interstitial O at the Σ5 (310)[001] symmetric tilt grain boundary in bcc Mo, one O atom per 0.31 nm² of boundary, pulled along its normal at 0 K with the lateral lattice held, 52-site bicrystal 5.2 Å across at its narrowest with boundaries 13 Å apart / DFT (PBEsol) (remark: not checked against measurements) / last normal stress before it first gives way: 16.5 GPa